hydroxylated m-ZrO2(-111) surface (4.5 bridging OH/nm²), MoCl5 adsorbed on a full inhibitor layer of butanethiol (bound by BuSH + OH* → C4H9S* + H2O; 3.0 per nm²), less one molecule per cell,, 1.33 nm² cell
functional: transition-state theory on HSE06-D3(BJ)//r²SCAN+rVV10
remark: not checked against measurements; with estimated vibrations
Arrhenius parameter E_a of molecular desorption at 400 °C: 2.45 eV
log10 k_des (k_des in s⁻¹) for desorption of the intact molecule at 250 °C: -5.9
log10 k_des (k_des in s⁻¹) for desorption of the intact molecule at 400 °C: -0.6
log10 k_des (k_des in s⁻¹) for desorption of the intact molecule at 550 °C: 2.7

clean Mo(110), MoO2Br2 adsorbed on a full inhibitor layer of (dimethylamino)trimethylsilane (bound by SiMe3(NMe2) → SiC5H14N* + ½ H2; 2.0 per nm²), less one molecule per cell,, 1.54 nm² cell
functional: transition-state theory on r²SCAN+rVV10
remark: not checked against measurements; with estimated vibrations
Arrhenius parameter E_a of molecular desorption at 400 °C: 5.75 eV
log10 of the prefactor of molecular desorption in s⁻¹ at 400 °C: 18.2
log10 k_des (k_des in s⁻¹) for desorption of the intact molecule at 250 °C: -37.3
log10 k_des (k_des in s⁻¹) for desorption of the intact molecule at 400 °C: -24.9
log10 k_des (k_des in s⁻¹) for desorption of the intact molecule at 550 °C: -17.0

amorphous HfO2 with 6.7 OH per 100 Å² of surface, (cyclopentadienyl)tris(dimethylamido)hafnium adsorbed on a full inhibitor layer of acetic acid (bound by AcOH + OH* → C2H3O2* + H2O; 6.7 per nm²), less one molecule per cell,, 1.19 nm² cell
functional: transition-state theory on r²SCAN+rVV10
remark: not checked against measurements; a better pose may have been missed; one patch of a glass that a learned potential made; with estimated vibrations
Arrhenius parameter E_a of molecular desorption at 250 °C: 0.67 eV
log10 of the prefactor of molecular desorption in s⁻¹ at 250 °C: 19.1
log10 k_des (k_des in s⁻¹) for desorption of the intact molecule at 150 °C: 11.1
log10 k_des (k_des in s⁻¹) for desorption of the intact molecule at 250 °C: 12.6

amorphous Al2O3 with 7.2 OH per 100 Å² of surface, MoCl5 adsorbed on a full inhibitor layer of butylsilane (bound by SiH3(nBu) + H* → SiC4H11* + H2; 2.7 per nm²), less one molecule per cell,, 1.11 nm² cell
functional: transition-state theory on rev-vdW-DF2//r²SCAN+rVV10
remark: not checked against measurements; one patch of a glass that a learned potential made; the slab has a lower form; with estimated vibrations
Arrhenius parameter E_a of molecular desorption at 400 °C: 1.07 eV
log10 k_des (k_des in s⁻¹) for desorption of the intact molecule at 250 °C: 7.8
log10 k_des (k_des in s⁻¹) for desorption of the intact molecule at 400 °C: 10.1
log10 k_des (k_des in s⁻¹) for desorption of the intact molecule at 550 °C: 11.6

a-Si3N4 with an areal density of 4.3 per nm² for NH2 and 4.3 per nm² for NH, dichlorobis(cyclopentadienyl)hafnium adsorbed on a full inhibitor layer of acetic acid (bound by AcOH + NH2* → C2H3O2* + NH3; 4.3 per nm²), less one molecule per cell,, 1.16 nm² cell
functional: transition-state theory on rev-vdW-DF2//r²SCAN+rVV10
remark: not checked against measurements; one patch of a glass that a learned potential made; the slab has a lower form; with estimated vibrations
Arrhenius parameter E_a of molecular desorption at 250 °C: 0.81 eV
log10 k_des (k_des in s⁻¹) for desorption of the intact molecule at 150 °C: 7.9
log10 k_des (k_des in s⁻¹) for desorption of the intact molecule at 250 °C: 9.8
log10 k_des (k_des in s⁻¹) for desorption of the intact molecule at 350 °C: 11.0

clean Ru(0001), bis(ethylcyclopentadienyl)ruthenium adsorbed on a full inhibitor layer of 1,2,4-triazole (bound by triazole → C2H3N3*; 3.8 per nm²), less one molecule per cell,, 1.57 nm² cell
functional: transition-state theory on r²SCAN+rVV10
remark: not checked against measurements; with estimated vibrations
Arrhenius parameter E_a of molecular desorption at 250 °C: 0.96 eV
log10 of the prefactor of molecular desorption in s⁻¹ at 250 °C: 18.2
log10 k_des (k_des in s⁻¹) for desorption of the intact molecule at 150 °C: 6.8
log10 k_des (k_des in s⁻¹) for desorption of the intact molecule at 250 °C: 9.0
log10 k_des (k_des in s⁻¹) for desorption of the intact molecule at 350 °C: 10.5

amorphous InGaZnO4 with 6.9 OH per 100 Å² of surface, Mo(CO)6 adsorbed, 1.16 nm² cell
functional: transition-state theory on ωB97M-V//r²SCAN+rVV10
remark: not checked against measurements; one patch of a glass that a learned potential made; the slab has a lower form
Arrhenius parameter E_a of molecular desorption at 250 °C: 0.66 eV
log10 k_des (k_des in s⁻¹) for desorption of the intact molecule at 150 °C: 9.1
log10 k_des (k_des in s⁻¹) for desorption of the intact molecule at 250 °C: 10.6
log10 k_des (k_des in s⁻¹) for desorption of the intact molecule at 350 °C: 11.6
log10 k_des (k_des in s⁻¹) for desorption of the intact molecule at 450 °C: 12.4

bare W(110), MoOCl4 adsorbed on a full inhibitor layer of ethanol (bound by EtOH → C2H5O* + ½ H2; 6.7 per nm²), 1.48 nm² cell
functional: transition-state theory on r²SCAN+rVV10
remark: not checked against measurements; each molecule is taken to wait as the bound ion; the adsorbed precursor is ionized, so this holds only at about one per cell; with estimated vibrations
Arrhenius parameter E_a of molecular desorption at 400 °C: 2.25 eV
log10 of the prefactor of molecular desorption in s⁻¹ at 400 °C: 16.6
log10 k_des (k_des in s⁻¹) for desorption of the intact molecule at 250 °C: -5.2
log10 k_des (k_des in s⁻¹) for desorption of the intact molecule at 400 °C: -0.3
log10 k_des (k_des in s⁻¹) for desorption of the intact molecule at 550 °C: 2.8

methylated amorphous SiO2 (a model of SiOCH), with 2.8 Si-CH3 and 1.4 OH per nm², benzaldehyde adsorbed, 1.45 nm² cell
functional: transition-state theory on r²SCAN+rVV10
remark: not checked against measurements; a lower, reacted state exists; one patch of a glass that a learned potential made; the slab may have a lower form
Arrhenius parameter E_a of molecular desorption at 250 °C: 0.73 eV
log10 of the prefactor of molecular desorption in s⁻¹ at 250 °C: 17.6
log10 k_des (k_des in s⁻¹) for desorption of the intact molecule at 150 °C: 8.8
log10 k_des (k_des in s⁻¹) for desorption of the intact molecule at 250 °C: 10.5
log10 k_des (k_des in s⁻¹) for desorption of the intact molecule at 350 °C: 11.7
log10 k_des (k_des in s⁻¹) for desorption of the intact molecule at 450 °C: 12.4

amorphous TiO2 with 4.1 OH per 100 Å² of surface, tetrakis(dimethylamido)hafnium adsorbed on a full inhibitor layer of bis(dimethylamino)dimethylsilane (bound by SiMe2(NMe2)2 + H* → SiC4H12N* + C2H7N; 2.0 per nm²), less one molecule per cell,, 1.46 nm² cell
functional: transition-state theory on HSE06-D3(BJ)//r²SCAN+rVV10
remark: not checked against measurements; one patch of a glass that a learned potential made; with estimated vibrations
Arrhenius parameter E_a of molecular desorption at 250 °C: 1.92 eV
log10 k_des (k_des in s⁻¹) for desorption of the intact molecule at 150 °C: 0.1
log10 k_des (k_des in s⁻¹) for desorption of the intact molecule at 250 °C: 4.5
log10 k_des (k_des in s⁻¹) for desorption of the intact molecule at 350 °C: 7.4

a-Ta2O5 (4.7 OH/nm²) after the reaction O-H* + Ru(tmm)(CO)3 → O-Ru(CO)3(tmm·H)*, H2 adsorbed, 1.27 nm² cell
functional: transition-state theory on r²SCAN+rVV10
remark: not checked against measurements; one patch of a glass that a learned potential made; the slab has a lower form
Arrhenius parameter E_a of molecular desorption at 250 °C: 0.21 eV
log10 of the prefactor of molecular desorption in s⁻¹ at 250 °C: 12.5
log10 k_des (k_des in s⁻¹) for desorption of the intact molecule at 150 °C: 10.1
log10 k_des (k_des in s⁻¹) for desorption of the intact molecule at 250 °C: 10.5
log10 k_des (k_des in s⁻¹) for desorption of the intact molecule at 350 °C: 10.9
log10 k_des (k_des in s⁻¹) for desorption of the intact molecule at 450 °C: 11.1

clean (100)-oriented TiN surface, 3-hexyne adsorbed, 1.16 nm² cell
functional: transition-state theory on r²SCAN+rVV10
remark: not checked against measurements
Arrhenius parameter E_a of molecular desorption at 250 °C: 1.09 eV
log10 of the prefactor of molecular desorption in s⁻¹ at 250 °C: 17.9
log10 k_des (k_des in s⁻¹) for desorption of the intact molecule at 150 °C: 4.8
log10 k_des (k_des in s⁻¹) for desorption of the intact molecule at 250 °C: 7.4
log10 k_des (k_des in s⁻¹) for desorption of the intact molecule at 350 °C: 9.0
log10 k_des (k_des in s⁻¹) for desorption of the intact molecule at 450 °C: 10.2